1. gas-phase oxidative-addition pathway from Ni(CO)₃ + SiH₂Cl₂ to Ni(SiH₂Cl)Cl(CO)₃: ωB97X-D3(BJ) (remark: a species has a lower, rearranged form; the path may end in a higher isomer of the product) molar reaction entropy Δ_rS at T = 298 K and p = 1 bar -158.4 J/(mol K), ZPE contribution to the enthalpy of reaction 3.2 kJ/mol
2. gas-phase reaction Ru(cyclo[CHCHCHCHN])(EtCp) + Si(OH)4 → Ru(cyclo[CHCHCHCHN])(OSi(OH)3) + EtCpH, second reactant: a molecular model of a silanol, in a model with no Si-H; surface modeled: silica; EtCpH: 1-ethylcyclopentadiene: ωB97X-D3(BJ) (remark: the new group bends back onto the metal, which a surface may not allow) molar reaction entropy Δ_rS at T = 298 K and p = 1 bar 19.7 J/(mol K), ZPE contribution to the enthalpy of reaction -2.0 kJ/mol
3. exchange reaction TaCl₅(g) + Si₂H₆(g) → TaHCl₄(g) + SiH₃SiH₂Cl(g): ωB97X-D3(BJ) molar reaction entropy Δ_rS at T = 298 K and p = 1 bar 30.2 J/(mol K), ZPE contribution to the enthalpy of reaction 2.2 kJ/mol
4. ScCl₂ + SiH₃Cl abstraction channel of the gas-phase ScCl₃ + SiH₃ reaction: ωB97X-D3(BJ) molar reaction entropy Δ_rS at T = 298 K and p = 1 bar -8.3 J/(mol K), ZPE contribution to the enthalpy of reaction 8.9 kJ/mol
5. vapor-phase abstraction reaction of Zn(C₂H₅)₂ with hydrogen atoms producing Zn(C₂H₄)(C₂H₅) and H₂: ωB97X-D3(BJ) molar reaction entropy Δ_rS at T = 298 K and p = 1 bar 18.7 J/(mol K), ZPE contribution to the enthalpy of reaction -11.1 kJ/mol
6. ligand-exchange reaction ScCl₃ + Al(N(CH₃)₂)3 → Sc(N(CH₃)₂)Cl₂ + Al(N(CH₃)₂)2Cl in the gas phase: ωB97X-D3(BJ) molar reaction entropy Δ_rS at T = 298 K and p = 1 bar 24.2 J/(mol K), ZPE contribution to the enthalpy of reaction 0.0 kJ/mol
7. ZnCl + SiH₃Cl abstraction channel of the gas-phase ZnCl₂ + SiH₃ reaction: ωB97X-D3(BJ) molar reaction entropy Δ_rS at T = 298 K and p = 1 bar 3.9 J/(mol K), ZPE contribution to the enthalpy of reaction 9.1 kJ/mol
8. PtF₅ + SiH₃F abstraction channel of the gas-phase PtF₆ + SiH₃ reaction: ωB97X-D3(BJ) molar reaction entropy Δ_rS at T = 298 K and p = 1 bar 23.1 J/(mol K), ZPE contribution to the enthalpy of reaction 7.3 kJ/mol
9. the gas-phase ligand exchange Al(CH3CH(CH3)O)(CH3)2 + Si2H6 → AlH(CH3)2 + CH3CH(CH3)OSiH2SiH3: ωB97X-D3(BJ) molar reaction entropy Δ_rS at T = 298 K and p = 1 bar 2.8 J/(mol K), ZPE contribution to the enthalpy of reaction -1.5 kJ/mol
10. gas-phase oxidative-addition pathway from Rh(CH₂CHCH₂)(CO)₂ + NH₃ to RhH(CH₂CHCH₂)(NH₂)(CO)₂: ωB97X-D3(BJ) (remark: a species has a lower, rearranged form) molar reaction entropy Δ_rS at T = 298 K and p = 1 bar -149.4 J/(mol K), ZPE contribution to the enthalpy of reaction 3.1 kJ/mol
11. exchange reaction TiI₄(g) + AlCl₃(g) → TiClI₃(g) + AlCl₂I(g): ωB97X-D3(BJ) molar reaction entropy Δ_rS at T = 298 K and p = 1 bar 26.7 J/(mol K), ZPE contribution to the enthalpy of reaction 0.0 kJ/mol
12. homogeneous gas-phase protolytic reaction between Nb(CH₃)₃Cl₂ and HCl producing Nb(CH₃)₂Cl₃ and CH₄: ωB97X-D3(BJ) molar reaction entropy Δ_rS at T = 298 K and p = 1 bar -8.9 J/(mol K), ZPE contribution to the enthalpy of reaction 12.6 kJ/mol